Task: estimate the r2SCAN+rVV10 result for Cr1 Sb1 Te4 (C2/m, No. 12).
Answer: ΔHf -0.20 eV atom⁻¹

Task: estimate the r2SCAN+rVV10 result for a random solid solution of InSb0.244As0.756 (F-43m, No. 216).
Answer: ΔHf -0.31 eV atom⁻¹

Task: estimate the r²SCAN result for O10 Sc2 Se2 Te1 (P21/c, No. 14).
Answer: ΔHf -1.89 eV atom⁻¹

Q: What does r²SCAN give for a random solid solution of Sc1.25Y3.75Ge3 (P63/mcm, No. 193)?
A: The ΔHf is -0.90 eV atom⁻¹.

Task: estimate the r2SCAN+U result for a random alloy of Ni0.25Mg0.75TiO3 (R-3).
Answer: ΔHf -3.06 eV atom⁻¹